Task: estimate the r2SCAN+rVV10 result for a C atom (in C10H12HfLaO3; bonded to H, 2 C and La; one of 10 alike) of the adsorbed product of the step Hf-O-H* + LaCp3 → Hf-O-La(C5H5)2* + CpH (earlier: HfCl4 binds at O-H and loses Cl as HCl, then H2O replaces the grafted group's Cl with OH, releasing HCl (three times)) on α-cristobalite SiO2(101) surface with 4.9 single silanol groups per nm² (coverage 0.61 per nm²) (remark: the product may have lower forms).
Answer: interatomic distance between bonded C and H atoms 1.08 angstrom, carbon–carbon bond length 1.42 angstrom, interatomic distance between bonded C and La atoms 2.81 angstrom and vertical distance above the highest heavy atom of the adsorbate-free surface 1.9 angstrom

Task: estimate the r2SCAN result for an In atom (with a share of the trapped electrons; neighbours O at 2.16, 2.18, 2.18, 2.27 and 2.30 Å; nearest metal In at 3.08 Å; 2.84 Å from the defect) at interstitial H (charge -1; as a hydroxyl; nearest metals In at 2.7 Å, In at 2.8 Å, In at 2.8 Å, In at 2.8 Å and In at 2.9 Å) in amorphous oxide of In and Zn in the atomic ratio 5:1 (remark: not checked against measurements; a learned potential made the glass; metals trap two of the electrons, and in HSE06 such forms are almost never as stable as charge +1; includes a lasting rearrangement of the glass; without the cell's charged background, about 0.2 eV higher per unit of positive charge; with the core hole its sign may differ).
Answer: initial-state In 1s core-level shift (CLS) from the mean In binding energy in the defect-free film 0.44 eV and change in the atom's initial-state In 1s binding energy on introducing the defect 0.37 eV

Q: What does optB86b-vdW on r2SCAN geometries give for Si interstitial migration in Ti (space group P63/mmc) (remark: the same calculation in r2SCAN missed its lab check)?
A: The height of the highest saddle point above the substitutional configuration of the diffusing atom is 2.54 eV.

Q: What does ωB97M-V//PBE0-D3(BJ) give for the gas-phase reaction Ta(NEt)Et3 → Ta(NEt)HEt2 + C2H4 (remark: not checked against measurements)?
A: The ΔH_298K for the reaction is 119.2 kJ/mol, the reaction Gibbs free energy at 298 K and 1 bar is 78 kJ/mol, the reaction Gibbs free energy at 500 K and 1 bar is 48 kJ/mol and the reaction Gibbs free energy at 700 K and 1 bar is 17 kJ/mol.

Task: estimate the PBE0-D3(BJ) on r2SCAN+rVV10 geometries result for the reaction Si-O + H2O → Si-OH + H-O of one molecule with one Si-O bond in amorphous Al2SiO5 (mean over 3 typical bonds) (remark: the same calculation in r2SCAN+rVV10 missed its lab check on reaction energies; a learned potential made the glass; the search is unsure in glasses with a metal; at some sites the attacked bond doesn't fully break).
Answer: energy of reaction from the separated gas molecule and glass, negative when energetically favored 0.73 eV

Task: estimate the RPBE on rescaled rev-vdW-DF2 geometries result for Zn in place of one Mo atom 2.4 Å below the Si-terminated Mo3Si(110) surface (remark: the same calculation in rev-vdW-DF2 missed its lab check on pure metals).
Answer: energy to replace one molybdenum atom with zinc using the elemental solids as reservoirs 1.49 eV and segregation energy relative to the equivalent site 4.1 Å below the surface (negative if this site is favored) -0.18 eV

Q: What does r2SCAN+rVV10 give for wurtzite-structure GaN with an overall cation-site Sc fraction of 16.7% and the dopants filling adjacent cation layers along c in turn (stress-free, Ga40Sc8N48 cell)?
A: The lattice parameter a is 3.227 angstrom and the c-axis lattice parameter is 5.230 angstrom.

Q: What does RPBE + defect scattering theory give for off-center H on the Al site in Al3Zr (space group I4/mmm) (the 4c Al site, D023 structure) (remark: not checked against measurements)?
A: The direction-averaged residual resistivity per atomic percent in the dilute limit is 13.0 μΩ cm per at.%.

Task: estimate the HSE06-D3(BJ)//r2SCAN+rVV10 result for the reaction Hf(hfac)2* + 2 F* → Hf vacancy + HfF2(hfac)2(g) at a top Hf atom (originally bonded to 6 F) on amorphous HfF4 (1.39 nm² cell) (remark: not checked against measurements; a state may be metastable; one site of one small amorphous model).
Answer: ΔE_des of the etch product 2.85 eV

Q: What does rev-vdW-DF2 give for IrI(ads) on IrSi(011) (b < a < c setting) with outermost Si layer?
A: The shortest adsorbate-to-substrate Ir–Si bond distance is 2.24 angstrom, the shortest bond from adsorbate Ir to surface Ir is 2.63 angstrom, the shortest adsorbate-to-substrate I–Ir bond distance is 3.20 angstrom and the iridium–iodine bond length in the adsorbate is 2.59 angstrom.

Q: What does ωB97M-V/SMD//B3LYP-D4 give for the aqueous cleavage of the Ge-O bond of Ge(OH)3-OGeH3 (a cluster model of GeO2) by HCl (3 further explicit waters, etchant at 1 mol/L, its parts already together, associative path) (remark: this method missed its lab check)?
A: The ΔG of the reactant complex vs. separated reactants (25 °C) is 9.9 kJ/mol, the ΔG_TS1 referenced to the separate reactants (Ge–Cl bond making and H transfer, T = 25 °C) is 12.6 kJ/mol, the G_rel of the intermediate (adduct, 25 °C, separated reactants as reference) is 10.1 kJ/mol, the Gibbs free energy of TS2 (Ge–O bond cleavage) relative to the separated reactants at 25 °C is 25.6 kJ/mol and the Gibbs free energy change from the separated reactants to the product complex at 25 °C is 16.6 kJ/mol.

Task: estimate the PBEsol (partly with r2SCAN force constants) + T-matrix and Boltzmann transport result for Fe replacing Si in beta-Si3N4 (space group P63/m) (charge -2, 4 unpaired electrons, no free-carrier scattering, averaged over directions) (remark: the same calculation in r2SCAN missed its lab check on dopants that give free carriers; the defect's scattering is probably a little low; leaves out scattering by the defect's spin or reorientation; may not be converged in the phonon mesh; this method makes the pure crystal's conductivity far too high; a defect's relative effect may be much too large; sensitive to a small gap between the defect's levels).
Answer: defect concentration at which κ_latt(300 K) is 10% below its defect-free value 2.9e+18 cm⁻³ and defect concentration at which κ_latt(300 K) is 50% below its defect-free value 4.3e+19 cm⁻³